Computed values

[optB88-vdW] BaCoGa4 (Pmma), neutral Ga vacancy (7-fold site), 24-atom supercell, referenced to the pure elements (remark: doubtful: it includes the strain energy of another functional's geometry): defect formation energy = 1.24 eV
[HSE06] MgPd4Sb (C2/m), neutral Pd vacancy (next to 3 Mg, 7 Pd and 2 Sb), 36-atom cell, from the pure elements (remark: doubtful: it includes the strain energy of another functional's geometry): defect formation energy = 0.93 eV